Computed values

intermetallic Ca₂MgBi₂ in Pm was studied in r2SCAN+rVV10, where its magnetic moment per atom equals 0.00 Bohr magnetons per atom.